Simulation summary

monoclinic Zn3SbTe2 (Cc, #9) was studied in r2SCAN+rVV10, where its ΔHf equals -0.28 eV/atom.
SrSnGe (Pnma) was studied in r2SCAN+rVV10, where its ΔHf equals -0.52 eV/atom.
Within r2SCAN meta-GGA, cubic Mg2Ni6C (Fm-3m, #225) is found to have a ΔHf of -0.18 eV/atom.
Within DFT (PBEsol), monoclinic Hf5N4Te4 (P2/m, #10) is found to have a ΔHf of -1.28 eV/atom.
Within SCAN, cubic Tl2Rh2O7 (Fd-3m, #227) is found to have a ΔHf of -0.90 eV/atom.
Within HSEsol, orthorhombic PdSc24Te11S24 (Pmmm, #47) is found to have a ΔHf of -1.87 eV/atom.
Within r2SCAN+U, Ni5Al2O8 (C2/m) is found to have a ΔHf of -1.91 eV/atom.
CuMgBeAlS4 (Pc) was studied in r2SCANh, where its ΔHf equals -1.22 eV/atom.
trigonal Ta2N3 (P-3m1, #164) was studied in r2SCAN meta-GGA, where its ΔHf equals -0.97 eV/atom.
Within r2SCAN meta-GGA, tetragonal Zr2Co2Ga3Al7 (I4mm, #107) is found to have a ΔHf of -0.46 eV/atom.
ArHgXe34 (P-6m2) was studied in rev-vdW-DF2, where its ΔHf equals -0.14 eV/atom.
La4Y2O9 (P21/c) was studied in r2SCAN meta-GGA, where its ΔHf equals -3.70 eV/atom.